Simulation summary

According to rev-vdW-DF2 with HSE06 band edges, Er on Y's site in YAl3N4 (space group Cm) (an ordered alloy, with the pure elements as reservoirs) (remark: the guest's 4f shell is frozen; not checked against measurements) has a formation energy with Fermi level in mid gap of -0.04 eV and a most stable charge with Fermi level in mid gap of 0.00 e.

According to r2SCAN+rVV10 with HSE06 band edges, Sr on Ga's site in zinc-blende GaSb (space group F-43m) (with the pure elements as reservoirs) (remark: an unsure finite-size correction; not converged with the cell's size; not checked against measurements) has a formation energy with Fermi level in mid gap of 0.63 eV and a most stable charge with Fermi level in mid gap of -1 e.

According to rev-vdW-DF2 with HSE06 band edges, Feᵢ in ordered Ga₀.₈₇₅Al₀.₁₂₅As (space group #216) (an ordered alloy, with the pure elements as reservoirs) (remark: a lower state may be missing; not checked against measurements) has a formation energy with Fermi level in mid gap of 2.47 eV and a most stable charge with Fermi level in mid gap of 1 e.

According to r2SCAN+rVV10 with HSE06 band edges, Ru_Pb in B1 PbSe (with the pure elements as reservoirs) (remark: not checked against measurements) has a formation energy with Fermi level in mid gap of 2.78 eV and a most stable charge with Fermi level in mid gap of 1 e.

According to DFT-HSE06, Na_Zn in ordered Mg₀.₅Zn₀.₅O (space group #26) (an ordered alloy, with the pure elements as reservoirs) (remark: not checked against measurements) has a formation energy with Fermi level in mid gap of 1.77 eV, a most stable charge with Fermi level in mid gap of -1 e, a formation energy with Fermi level at valence band top (charge +1) of 3.01 eV, a formation energy with Fermi level at valence band top (charge 0) of 3.10 eV and a formation energy with Fermi level at valence band top (charge -1) of 3.71 eV.

According to r2SCAN with HSE06 band edges, As_O in cubic O₃SrTi (space group #221) (with the pure elements as reservoirs) (remark: not checked against measurements) has a formation energy with Fermi level in mid gap of 5.30 eV and a most stable charge with Fermi level in mid gap of 5 e.

According to DFT-HSE06, Ti_Al in ordered AlSb₀.₇₅As₀.₂₅ (space group #215) (an ordered alloy, with the pure elements as reservoirs) (remark: a hybrid suits this metal reservoir poorly; not checked against measurements) has a formation energy with Fermi level in mid gap of 0.66 eV, a most stable charge with Fermi level in mid gap of 0.00 e, a formation energy with Fermi level at valence band top (charge +1) of 0.51 eV, a formation energy with Fermi level at valence band top (charge 0) of 0.66 eV and a formation energy with Fermi level at valence band top (charge -1) of 1.70 eV.

According to DFT-HSE06, Se on O's site in Zn2SnO4 (space group P4122) (on the 8d site with 3 Zn + 1 Sn neighbours at a mean 2.04 Å, with the pure elements as reservoirs) (remark: not checked against measurements) has a formation energy with Fermi level in mid gap of 3.65 eV, a most stable charge with Fermi level in mid gap of 0.00 e, a formation energy with Fermi level at valence band top (charge +4) of -0.62 eV, a formation energy with Fermi level at valence band top (charge +2) of 0.97 eV and a formation energy with Fermi level at valence band top (charge 0) of 3.65 eV.

At the DFT-HSE06 level, Be_Ga in luzonite Ga₀.₇₅Al₀.₂₅As (an ordered alloy, with the pure elements as reservoirs) (remark: not checked against measurements) shows a formation energy with Fermi level in mid gap of 0.36 eV, a most stable charge with Fermi level in mid gap of -1 e and a formation energy with Fermi level at valence band top (charge -1) of 1.19 eV.

According to rev-vdW-DF2 with HSE06 band edges, Nᵢ in ordered Ga₀.₇₅Al₀.₂₅P (space group #215) (an ordered alloy, with the pure elements as reservoirs) (remark: a lower state may be missing; not checked against measurements) has a formation energy with Fermi level in mid gap of 2.07 eV and a most stable charge with Fermi level in mid gap of -1 e.

At the r2SCAN with HSE06 band edges level, Wᵢ in CN₄Si₂ (space group #41) (with the pure elements as reservoirs) (remark: a lower state may be missing; not checked against measurements) shows a formation energy with Fermi level in mid gap of 3.17 eV and a most stable charge with Fermi level in mid gap of 0.00 e.

At the rev-vdW-DF2 with HSE06 band edges level, Br_O in O₃W (space group #14) (on the 4e site with 2 W neighbours at a mean 1.97 Å, with the pure elements as reservoirs) (remark: not checked against measurements) shows a formation energy with Fermi level in mid gap of 2.20 eV and a most stable charge with Fermi level in mid gap of 1 e.

According to DFT-HSE06, Br on O's site in Pb2ZrTiO6 (space group R3m) (on the 9b site with 1 Ti + 1 Zr neighbours at a mean 2.05 Å, with the pure elements as reservoirs) (remark: not checked against measurements) has a formation energy with Fermi level in mid gap of 3.39 eV, a most stable charge with Fermi level in mid gap of 1 e and a formation energy with Fermi level at valence band top (charge +1) of 1.43 eV.

At the r2SCAN with HSE06 band edges level, Naᵢ in ordered Mg₀.₁₂₅Zn₀.₈₇₅Se (space group #216) (an ordered alloy, with the pure elements as reservoirs) (remark: a lower state may be missing; not checked against measurements) shows a formation energy with Fermi level in mid gap of -0.37 eV and a most stable charge with Fermi level in mid gap of 1 e.

According to r2SCAN with HSE06 band edges, C on P's site in InAlP2 (space group P-4m2) (with the pure elements as reservoirs) (remark: not checked against measurements) has a formation energy with Fermi level in mid gap of 2.46 eV and a most stable charge with Fermi level in mid gap of -1 e.

At the rev-vdW-DF2 with HSE06 band edges level, Br_O in cubic Dy₂O₃ (with the pure elements as reservoirs) (remark: not converged with the cell's size; the guest's 4f shell is frozen; not checked against measurements) shows a formation energy with Fermi level in mid gap of 4.10 eV and a most stable charge with Fermi level in mid gap of 1 e.

According to DFT-HSE06, Nᵢ in rock salt PbS (with the pure elements as reservoirs) (remark: a lower state may be missing; not checked against measurements) has a formation energy with Fermi level in mid gap of 2.93 eV, a most stable charge with Fermi level in mid gap of -1 e, a formation energy with Fermi level at valence band top (charge +1) of 3.19 eV, a formation energy with Fermi level at valence band top (charge 0) of 3.21 eV and a formation energy with Fermi level at valence band top (charge -1) of 3.33 eV.

According to r2SCAN+rVV10 with HSE06 band edges, Nᵢ in ordered AlSb₀.₅As₀.₅ (space group #115) (an ordered alloy, with the pure elements as reservoirs) (remark: a lower state may be missing; not checked against measurements) has a formation energy with Fermi level in mid gap of 1.00 eV and a most stable charge with Fermi level in mid gap of 0.00 e.

At the r2SCAN with HSE06 band edges level, Ptᵢ in Aurivillius-phase Bi₂O₉SrTa₂ (space group #36) (with the pure elements as reservoirs) (remark: a lower state may be missing; not checked against measurements) shows a formation energy with Fermi level in mid gap of 1.63 eV and a most stable charge with Fermi level in mid gap of 2 e.

At the rev-vdW-DF2 with HSE06 band edges level, Ti_Mg in ordered Mg₀.₂₅Zn₀.₇₅Se (space group #215) (an ordered alloy, with the pure elements as reservoirs) (remark: not checked against measurements) shows a formation energy with Fermi level in mid gap of 1.15 eV and a most stable charge with Fermi level in mid gap of 1 e.

At the rev-vdW-DF2 with HSE06 band edges level, Arᵢ in α-MoO₃ (space group #62) (with the pure elements as reservoirs) (remark: a lower state may be missing; not converged with the cell's size; not checked against measurements) shows a formation energy with Fermi level in mid gap of 3.40 eV and a most stable charge with Fermi level in mid gap of 0.00 e.